First-principles data

- Ti4FeRh (space group P4/mmm): PET-OMat-S (machine-learned potential) bulk modulus 151 GPa